Computed values

freestanding HfO2 membrane with (110) faces and 8 cation layers, derived from the monoclinic P21/c polymorph, bare 2×1 slab; r2SCAN+rVV10 (remark: this method missed its lab check); bulk-referenced out-of-plane strain between cation planes 1 and 2 (labeled from the surface, two-face average) -16.5 %; bulk-referenced out-of-plane strain between cation planes 2 and 3 (labeled from the surface, two-face average) 7.3 %; bulk-referenced out-of-plane strain between cation planes 3 and 4 (labeled from the surface, two-face average) -5.1 %; bulk-referenced out-of-plane strain between cation planes 4 and 5 (labeled from the surface, two-face average) 2.9 %
a free-standing (211) film of 5 cation layers cut from antipolar orthorhombic (Pbca) ZrO2, indexed on a 10.1 × 5.3 × 5.1 Å cell, with 4 H2O taken up on each face per 91 Å² cell; r2SCAN+rVV10 (remark: not checked against measurements); bulk-referenced out-of-plane strain between cation planes 1 and 2 (labeled from the surface, two-face average) 0.1 %; bulk-referenced out-of-plane strain between cation planes 2 and 3 (labeled from the surface, two-face average) -0.1 %
a free-standing (100) film of 5 cation layers cut from monoclinic (P21/c) Hf0.5Zr0.5O2, Hf and Zr in alternate planes, bare; r2SCAN+rVV10 (remark: this method missed its lab check); (d_1,2 − d_bulk)/d_bulk for cation planes numbered from the face with higher E_vac -2.2 %; (d_2,3 − d_bulk)/d_bulk for cation planes numbered from the face with higher E_vac 0.2 %; (d_3,4 − d_bulk)/d_bulk for cation planes numbered from the face with higher E_vac -1.6 %; (d_4,5 − d_bulk)/d_bulk for cation planes numbered from the face with higher E_vac -2.0 %